crystal; symmetry; system; functional; remark; result
gaseous Y(NH2)(OEt)2; -; name: amidodiethoxoyttrium; CCSD(T)//ωB97X-D3(BJ); not checked against measurements; "first vertical ionization energy 8.73 eV; AIE 7.98 eV; electron affinity (vertical) 0.20 eV; electron affinity E(optimized neutral) − E(optimized anion) 0.45 eV; anion vertical detachment energy 0.64 eV"
amorphous Ga-Zn oxide (Ga:Zn = 2:1); -; "H atom (neighbours Ga at 1.69 Å (which has 3 O), Ga at 1.74 Å (3 O); nearest O at 2.60 and 2.63 Å) at an O vacancy holding one H (charge 0; as H on metal; the missing O was bonded to 2 Ga and 1 Zn; nearest metals Ga at 1.8 Å, Ga at 1.8 Å, Zn at 2.2 Å, Ga at 3.0 Å and Zn at 3.1 Å)"; r2SCAN; "a learned potential made the glass; this form is never the stable one in HSE06"; s-channel spin population in the atom's projector augmented-wave sphere 0.000 electrons
amorphous InZnO_x (In/Zn = 2/1); -; "O atom (of a hydroxyl; neighbours In at 2.20 Å (which has 5 O), In at 2.32 Å (6 O), In at 2.41 Å (6 O); H at 1.027 Å; 1.03 Å from the defect) at an O vacancy holding two H (charge +2; as one H on metal and a hydroxyl; the missing O was bonded to 2 In and 2 Zn; nearest metals Zn at 2.2 Å, In at 2.2 Å, Zn at 2.3 Å, In at 2.6 Å and In at 2.9 Å)"; HSE06 on r2SCAN geometries; "such values missed their lab check; a learned potential made the glass; includes a lasting rearrangement of the glass; the sign means little, as η is near 1"; "nuclear quadrupole coupling constant C_Q of ¹⁷O 3.31 MHz; electric-field-gradient (EFG) asymmetry η 0.67"
hydroxylated monoclinic ZrO2(-111), with 2.3 terminal OH, 2.3 bridging OH and 2.3 H2O per nm²; -; recoil ejection of H2O from the surface, COM kick to H₂O along the outward normal, 1 O-Zr bond to slab, group's O at depth 0.23 Å from topmost atom, A_cell = 1.33 nm², T = 0 K; r2SCAN molecular dynamics; "not checked against measurements; may be off, as the trajectory didn't conserve energy well; the threshold for a recoil of one of its atoms alone could be quite different"; "Eth for recoil ejection 1.44 eV; recoil threshold energy normalised by the frozen-atom removal energy 0.92"
TiC; Fm3̄m, #225; Be substitutional on C; r2SCAN; not checked against measurements; solution energy of Be relative to bulk Be and diamond 3.07 eV
InGaZnO₄ in the amorphous state; -; "O atom (neighbours Ga at 2.01 Å (which has 5 O), Ga at 2.02 Å (6 O), In at 2.15 Å (6 O), Zn at 2.18 Å (4 O); 2.83 Å from the defect) at an O vacancy holding one H (charge 0; as H on metal; the missing O was bonded to 1 In, 1 Ga and 1 Zn; nearest metals Ga at 1.9 Å, Zn at 1.9 Å, In at 2.5 Å, Ga at 2.6 Å and In at 2.9 Å)"; LAK on r2SCAN geometries; "not checked against measurements; a learned potential made the glass; it may ionize in a larger cell; this form is never the stable one in HSE06"; "¹⁷O Fermi contact term -63.1 MHz; smallest-magnitude principal component of the oxygen-17 hyperfine interaction -53.1 MHz; intermediate-magnitude principal value of the ¹⁷O hyperfine tensor -53.2 MHz; largest-magnitude ¹⁷O A-tensor principal component -83.0 MHz"
HfSiO4; I41/amd; F on O's site next to a vacancy of O, charge -2, spin 1/2, about Cs symmetry, nucleus: O with 1 Si at 1.62 Å and 2 Hf at 2.11 to 2.25 Å, 3.91 Å from the atom with the most spin, mean of 2 alike; PBEsol on HSE06 geometries; -; "¹⁷O hyperfine coupling (Axx + Ayy + Azz)/3 -12.1 MHz; anisotropic part b of the ¹⁷O hyperfine interaction (A∥ = a_iso + 2b) -1.55 MHz; spin density integrated over the atom's Voronoi cell 0.025 electrons"
interstitial H close to the interfaces between SiO₂ and both polar basal faces of 4H-SiC (model 3); -; SiO₂/4H-SiC(0001) Si-face interface 1, 3.1 Å into the amorphous SiO₂, neighbours 1 O at q = +1 and 1 Si at q = -1; HSE06; "one site in one model; shallow levels aren't counted; its depth differs with its charge"; "stable charge state at the VBM of 4H-SiC 1 e; stable charge state at the CBM of 4H-SiC -1 e"
polar orthorhombic (Pca21) Hf0.5Zr0.5O2 with Al on 12.5% of the cation sites and W on 6.25% of the cation sites; -; stress-free, one quasi-random Hf13Zr13Al4W2O64 cell, uniform polarization reversal with the polar and spacer layers swapping roles; PBEsol; "not checked against measurements; another path to the same state is lower"; energy barrier to polarisation reversal, ΔEb 18.1 meV per formula unit
pre-reactive complex in the gas-phase reaction of WBr₅ with (CH₃)₂NNH₂ forming W(CH₃N(CH₃)NH)Br₄ and HBr; -; doublet state; ωB97M-V//ωB97X-D3(BJ); "not checked against measurements; strong spin-orbit coupling is left out"; enthalpy relative to the separated reactants at 298 K -118.9 kJ/mol
single Se atom on freestanding graphene with one O-substituted nanopore (six-carbon ring removed, all 6 rim C atoms replaced); -; -; r2SCAN+rVV10; barely checked against measurements; binding energy at the most stable site (relative to the free atom, positive if bound) 1.20 eV
amorphous mixed oxide of indium, gallium and zinc in the atomic proportions 1:3:6; -; "H atom (neighbours Zn at 1.63 Å (which has 3 O), Zn at 1.79 Å (3 O); nearest O at 2.55 and 2.68 Å) at an O vacancy holding one H (charge -1; as H on metal; the missing O was bonded to 4 Zn; nearest metals Zn at 1.6 Å, Zn at 1.8 Å, Zn at 1.8 Å, Zn at 2.3 Å and Zn at 3.1 Å)"; HSE06 on r2SCAN geometries; "such values missed their lab check, which had only other elements; a learned potential made the glass; metals trap two of the electrons, and in HSE06 such forms are almost never as stable as charge +1"; "²H QCC (C_Q) 0.070 MHz; electric-field-gradient (EFG) asymmetry η 0.29"